InGaZnO₄ (amorphous, quench rate = 3 K/ps), Ga atom (with a share of the trapped electrons; neighbours O at 1.90, 1.91 and 1.93 Å; nearest metal Zn at 2.38 Å; 2.76 Å from the defect) at interstitial H (charge -1; as a hydroxyl; nearest metals Zn at 2.5 Å, Ga at 2.7 Å, Ga at 2.8 Å, Zn at 2.8 Å and In at 2.9 Å) / r2SCAN ΔSCF (remark: not checked against measurements; a learned potential made the glass; metals trap two of the electrons, and in HSE06 such forms are almost never as stable as charge +1; without the cell's charged background, about 0.2 eV higher per unit of positive charge) / ΔBE(Ga 2p) relative to the Ga mean in the defect-free film: -0.69 eV
monoclinic gallium oxide, W_Ga center, charge +3, on the Ga site with 6 O at 1.94 to 2.07 Å, atom: Ga with 6 O at 1.89 to 2.24 Å, 3.2 Å from the defect / r2SCAN ΔSCF (remark: such values missed their lab check, which had only other elements) / Ga 2p XPS chemical shift vs. the equivalent site in the defect-free crystal: 1.40 eV / Ga 2p BE shift referenced to the mean over Ga sites in the pristine host: 1.36 eV / initial-state contribution to the Ga 2p core-level shift relative to the same site in the perfect crystal: 1.47 eV / final-state term of the Ga 2p CLS (referenced to the equivalent site in the defect-free bulk): -0.07 eV
amorphous indium gallium zinc oxide with an atomic ratio of In:Ga:Zn = 1:1:2, Ga atom (neighbours O at 1.82, 1.82, 1.83 and 1.90 Å; nearest metal In at 2.90 Å), defect-free, quenched sample 4 / LAK ΔSCF on r2SCAN geometries (remark: not checked against measurements; a learned potential made the glass) / ΔBE(Ga 2p) relative to the Ga mean in the defect-free film: -0.36 eV
wurtzite gallium nitride (#186), (V_Ga–Al_Ga) defect complex, charge -3, atom: Ga with 4 N at 1.85 to 1.99 Å, 3.1 Å from the defect / PBEsol ΔSCF on r2SCAN geometries (remark: such values missed their lab check, which had only other elements) / Ga 2p core-level shift relative to the perfect crystal: -1.38 eV
amorphous indium gallium zinc oxide with an atomic ratio of In:Ga:Zn = 1:3:6, Ga atom (neighbours O at 1.80, 1.83 and 1.85 Å; H at 1.66 Å; nearest metal Zn at 3.09 Å; 1.66 Å from the defect) at an O vacancy holding two H (charge 0; as two H on metals; the missing O was bonded to 1 In, 1 Ga and 2 Zn; nearest metals Ga at 1.8 Å, Zn at 1.8 Å, Zn at 2.5 Å, In at 2.9 Å and Zn at 3.5 Å) / r2SCAN ΔSCF (remark: not checked against measurements; a learned potential made the glass; includes a lasting rearrangement of the glass) / ΔBE(Ga 2p) relative to the Ga mean in the defect-free film: 0.02 eV
amorphous Al₂O₃/amorphous InGaZnO₄ heterostructure, Ga atom (bonded to 4 O at 1.77 to 1.93 Å; 5.9 Å from the defect's centre; 2.2 Å into the amorphous InGaZnO4 from the interface) at C on O's site with added H (charge +3; 0.3 Å into the amorphous InGaZnO4 from the interface) in a stack / PBEsol ΔSCF on HSE06 geometries (remark: atoms' shifts narrowly missed their lab check; one small model of the interface; includes a wider rearrangement of the stack; atoms move off their sites; a lower structure may be missing) / Ga 2p core-level shift with respect to the mean binding energy in the interior of a-InGaZnO₄ without the defect: 0.06 eV / initial-state contribution to the Ga 2p core-level shift relative to the mean line position inside defect-free amorphous InGaZnO₄: 0.17 eV / final-state shift ΔEFS(Ga 2p) vs. the mean line inside a-InGaZnO₄ without the defect: -0.11 eV
a-Ga-Zn-O (cation ratio Ga:Zn = 1:1), Ga atom (with a share of the trapped electrons; neighbours O at 1.82, 1.88 and 1.91 Å; nearest metal Zn at 2.57 Å; 1.77 Å from the defect) at an O vacancy (charge 0; the missing O was bonded to 2 Ga and 2 Zn; nearest metals Zn at 1.7 Å, Ga at 1.8 Å, Ga at 1.8 Å, Zn at 2.6 Å and Zn at 3.1 Å) / LAK ΔSCF on r2SCAN geometries (remark: not checked against measurements; a learned potential made the glass) / ΔBE(Ga 2p) relative to the Ga mean in the defect-free film: -0.47 eV
amorphous In-Ga-Zn oxide (In:Ga:Zn = 1:2:1), Ga atom (neighbours O at 1.84, 1.84 and 1.86 Å; H at 1.66 Å; nearest metal In at 3.01 Å; 1.66 Å from the defect) at an O vacancy holding one H (charge +1; as H on metal; the missing O was bonded to 1 In, 1 Ga and 1 Zn; nearest metals Ga at 1.8 Å, In at 2.1 Å, Zn at 2.5 Å, Ga at 2.8 Å and Zn at 3.4 Å) / r2SCAN ΔSCF (remark: not checked against measurements; a learned potential made the glass; without the cell's charged background, about 0.2 eV higher per unit of positive charge) / ΔBE(Ga 2p) relative to the Ga mean in the defect-free film: 0.07 eV